Calculated properties

formula  space group  system  theory  mean outward relaxation of the nearest neighbours around the defect [Å]  maximum host-atom displacement [Å]
rhombohedral Zr3CN  R-3  neutral C-on-N antisite defect (CN), 30-atom cell  r2SCAN meta-GGA  0.017  0.028
tetragonal B2Te5  I4/m  neutral B vacancy (VB), 28-atom cell  DFT (PBEsol)  0.115  0.122